| Crystal | Space group | System | Method | Remark | Result |
|---|---|---|---|---|---|
| a-Al<sub>2</sub>O<sub>3</sub> (7.2 OH/nm²) | - | bis(tert-butylimido)bis(dimethylamido)molybdenum adsorbed, surface cell area 2.22 nm² | transition-state theory on r2SCAN+rVV10 | not checked against measurements; includes a surface proton's move; one patch of a glass that a learned potential made; the slab has a lower form | Arrhenius activation energy for molecular desorption (250 °C) 1.69 eV; lg(A/s⁻¹) for desorption of the undissociated molecule, T = 250 °C 24.6; log10(k<sub>des</sub>/s⁻¹) for molecular desorption at 150 °C 4.5; log10(k<sub>des</sub>/s⁻¹) for molecular desorption at 250 °C 8.3; log10(k<sub>des</sub>/s⁻¹) for molecular desorption at 350 °C 10.9; log10(k<sub>des</sub>/s⁻¹) for molecular desorption at 450 °C 12.8 |
| amorphous In-Ga-Zn oxide (In:Ga:Zn = 1:1:4) | - | O atom (bonded to 2 In and 2 Zn; 3.72 Å from the defect) at interstitial H (charge -1; as a hydroxyl; nearest metals Ga at 2.5 Å, Zn at 2.6 Å, Zn at 2.6 Å, In at 2.6 Å and Zn at 2.7 Å) | r2SCAN | such values missed their lab check; a learned potential made the glass; it may ionize in a larger cell; metals trap two of the electrons, and in HSE06 such forms are almost never as stable as charge +1 | ¹⁷O quadrupolar coupling constant C_Q -3.12 MHz; EFG tensor asymmetry 0.77 |
| wurtzite Al<sub>0.75</sub>Sc<sub>0.25</sub>N:Ge with 12.5% cation-site substitution and 4.17% of cation sites vacant for charge compensation | - | cell relaxed to zero stress, single Al<sub>28</sub>Sc<sub>12</sub>Ge<sub>6</sub>N<sub>48</sub> SQS, all units switched together via the layered hexagonal phase | HSE06 on r2SCAN+rVV10 geometries | not checked against measurements | activation barrier for ferroelectric switching 154.8 meV per formula unit |
| ZrCp(NMe2)3 adsorbed on a free monolayer of h-BN | - | undissociated, 0.74 molecules/nm² | r2SCAN+rVV10 | not checked against measurements | adsorbate binding energy E<sub>b</sub> (more negative = stronger binding) -0.68 eV |
| one Au atom on free-standing monolayer InSe with one Se vacancy in the upper face | - | - | RPBE on r2SCAN+rVV10 geometries | not checked against measurements | through-sheet diffusion barrier from above, starting at the landing site 1.64 eV; through-layer migration barrier for an atom landing on the lower face, relative to its landing site 0.15 eV |
| 1 ML H(fcc)/Ru(0001) | - | Mo atom (in C8H25MoN4; bonded to 4 N, and to Ru of the surface) of reacted Mo(NMe2)4 (turned into C8H25MoN4 (with H from the slab, on Ru)), at a coverage of 0.99/nm² | RPBE ΔSCF on r2SCAN+rVV10 geometries | its lab check passed, but had no case like this; its calibration, in a metal, may not carry over; other products may be lower; less sure for a transition metal in a compound | Fermi-referenced Mo 3d5/2 XPS binding energy calibrated to a single measured peak 229.20 eV |
| orthorhombic Ni<sub>2</sub>Si | #62 | slip along [010] on the (101) plane, slip between adjacent atomic layers 0.77 Å apart, cell setting with b < a < c | r2SCAN | - | magnitude of the slip displacement vector 3.698 Å |
| P42/mnm phase of SnO<sub>2</sub> containing 1.1×10²¹ antimony atoms per cm³ in place of 4.17% of its tin atoms | - | periodically repeated neutral dopants, lattice constants fixed at the undoped r2SCAN values | r2SCAN | not checked against measurements | average relative lattice constant change expected on relaxing the supercell 0.184 %; lattice strain Δc/c₀ at zero stress 0.229 %; relative change in lattice parameter perpendicular to c at zero stress 0.161 %; dopant lattice expansion coefficient β = (Δa/a)/N 1.60 Å3; theoretical bandgap variation arising from impurity-induced lattice strain alone -0.066 eV |
| Cu grown pseudomorphically on Pd(110) | - | - | PBEsol | the same calculation in r2SCAN+rVV10 missed its lab check on wetting | energy cost per film atom of growing monolayer 1 from strain-free bulk metal (negative when wetting is favoured) -0.27 eV; layer-resolved formation energy per atom, ML 2, relative to unstrained bulk metal 0.18 eV; Δγ for the first monolayer, bulk-metal reference -0.41 J m⁻²; first-layer binding energy per atom with respect to isolated gas-phase atoms (positive if bound) 4.35 eV; energy cost per atom of placing the first monolayer in the second layer, with the substrate's top layer above it 0.13 eV |
| polar orthorhombic (Pca21) Hf0.5Zr0.5O2 with Y on 6.25% of the cation sites and compensating vacancies on 1.56% of the O sites | - | (001) film at +1% biaxial strain, one quasi-random Hf15Zr15Y2O63 cell | LDA | not checked against measurements | unit-cell dimension a 5.259 Å; lattice parameter b 5.062 Å; unit-cell edge c 5.008 Å |
| the gas-phase reaction TiCl3(NEtMe) → TiCl2(NEtMe) + Cl | - | - | ωB97M-V//PBE0-D3(BJ) | - | DH_298 (bond dissociation enthalpy) 386.7 kJ mol⁻¹; Δ<sub>r</sub>G (298 K, 1 bar) 344 kJ mol⁻¹; Δ<sub>r</sub>G (500 K, 1 bar) 314 kJ mol⁻¹; Δ<sub>r</sub>G (700 K, 1 bar) 285 kJ mol⁻¹ |
| dissociation of Mo(NH<sub>2</sub>)Br* into MoBr* and NH<sub>2</sub>* on Mo/N-terminated β-Mo<sub>2</sub>N(001) | - | - | RPBE//rev-vdW-DF2 | the program warned about an electronic state | E<sub>TS</sub> − E<sub>IS</sub>, with the adsorbed reactant as initial state 1.21 eV |
| originally adsorbate-free amorphous HfO<sub>2</sub> following an uptake of 7.5 HF per nm² | - | 1.20 nm² supercell | r2SCAN+rVV10 | a rebuilt layer, which a real surface needn't reach; one patch of a glass that a learned potential made | q_O from Bader analysis before modification, averaged over surface O that will bond to 1 added H -1.31 e; ⟨q<sub>Bader</sub>⟩ after modification, surface O coordinated by 1 added H -1.31 e; average initial length of the O–Hf back bonds left unbroken by the modification, for surface O atoms that bond to 1 added H 2.043 Å; avg. O-Hf back bond length, modified surface, intact bonds, surface O with 1 added H 2.164 Å |
| clean Mo(110) surface | - | inhibitor layer of pyrrole (bound by pyrrole → C4H4N* + ½ H2), surface cell area 1.54 nm² | RPBE//r2SCAN+rVV10 | r2SCAN+rVV10 missed its lab check on layers' densities and losses; the full layer is unfavourable at 200 °C and 100 Pa | reaction energy per added molecule from 3.9 to 4.6 per nm² 1.48 eV; reaction energy per added molecule from 4.6 to 5.2 per nm² 1.24 eV |
| zinc-blende AlP | - | O dopant on a P site, defect charge +1, O in a relaxed off-site position, scattering by free carriers excluded, 1e20 defects per cm³ | HSE06 (partly with r2SCAN force constants) + T-matrix and Boltzmann transport | the same calculation in r2SCAN missed its lab check on dopants that give free carriers; the defect's scattering is probably a little low | average phonon-defect scattering rate at 1 THz 0.17 ns⁻¹; average phonon-defect scattering rate at 1.5 THz 1.1 ns⁻¹; average phonon-defect scattering rate at 2 THz 4.6 ns⁻¹; average phonon-defect scattering rate at 3 THz 57 ns⁻¹; average phonon-defect scattering rate at 4 THz 86 ns⁻¹; average phonon-defect scattering rate at 6 THz 110 ns⁻¹ |
| splitting of a free FeF<sub>3</sub> molecule into neutral FeF<sub>2</sub> and F fragments | - | - | PBE0-D3(BJ)//ωB97X-D3(BJ) | not checked against measurements | ΔE<sub>diss</sub>(0 K) 3.44 eV |
| elementary step Ta(NH<sub>3</sub>)Br<sub>4</sub>* → Ta(NH<sub>2</sub>)Br<sub>4</sub>* + H* on the N-terminated (10-11) surface of ε-phase TaN | - | - | harmonic transition-state theory on optB88-vdW//rev-vdW-DF2 | the same calculation in rev-vdW-DF2 missed its lab check on barriers; a reactant or product has no intact minimum | log10 of the forward rate constant in s⁻¹ at 200 °C 1.7; log10 of the forward rate constant in s⁻¹ at 300 °C 3.7; log10 of the forward rate constant in s⁻¹ at 400 °C 5.0 |
| gas-phase ion-pair formation e⁻ + RhMeF2 → RhF2⁻ + CH3⁺ + e⁻ | - | - | ωB97M-V//ωB97X-D3(BJ) | not checked against measurements | thermodynamic threshold energy at 0 K 8.95 eV |
| formation of the PH⁺/NH<sub>2</sub>⁻ ion pair in electron collisions with free PH(NH<sub>2</sub>) molecules | - | - | PBE0-D3(BJ)//ωB97X-D3(BJ) | not checked against measurements; a structure keeps a stray imaginary mode | thermodynamic threshold energy at 0 K 13.00 eV |
| NbOI<sub>2</sub>-structured monolayer NbOBr<sub>2</sub> | - | biaxial strain ε = +4%, uniform polarization switching, fixed cell | r2SCAN | not checked against measurements | switching barrier 200.42 meV per 8-atom cell |
| 7.6×10²⁰ cm⁻³ Te-doped SiC (polytype 3C, F-43m, C-site dopant fraction 1.56%) | - | periodically doped with neutral impurities, r2SCAN cell parameters from before doping, excluding SOC | TASK on r2SCAN geometries | not checked against measurements; the Fermi level is uncertain | E<sub>F</sub> − E<sub>C</sub> 0.529 eV |
| hydrolytic cleavage of the silicon–oxygen bond of the SiO<sub>2</sub> model compound Si(OH)<sub>3</sub>-OSi(OH)<sub>3</sub> facilitated by aqueous H<sub>3</sub>PO<sub>4</sub> | - | 3 extra explicit H2O, [etchant] = 1 M, associative pathway | PBE0-D3(BJ)/SMD//B3LYP-D4 | this method missed its lab check | reactant-complex free energy at 25 °C, referenced to the free reactants -10.9 kJ mol⁻¹; activation free energy from the separated reactants to the first transition state (Si–O bond formation) at 25 °C 56.4 kJ mol⁻¹; free energy of intermediate 1 (adduct) at 25 °C with respect to the separated reactants 50.4 kJ mol⁻¹; ΔG of TS3 vs. separated reactants (Si-O bond breaking, 2 H transfers, 25 °C) 88.7 kJ mol⁻¹; Gibbs energy ΔG of the post-reactive complex relative to the reactants at infinite separation (25 °C) 6.1 kJ mol⁻¹ |
| amorphous 10:1:1 indium-gallium-zinc oxide | - | In atom (bonded to 5 O at 2.07 to 2.27 Å), melt-quench model no. 3, without defects | r2SCAN | such values missed their lab check, which had only other elements; a learned potential made the glass; the sign means little, as η is near 1 | ¹¹⁵In C_Q -282 MHz; EFG tensor asymmetry 0.96 |
| vapor-phase SiCl<sub>2</sub> insertion into a bond of MoF<sub>5</sub> producing Mo(SiCl<sub>2</sub>F)F<sub>4</sub> | - | - | r2SCAN-D4//ωB97X-D3(BJ) | the same calculation in ωB97M-V missed its lab check on transition metals' reaction enthalpies | 298 K reaction enthalpy -205.9 kJ mol⁻¹ |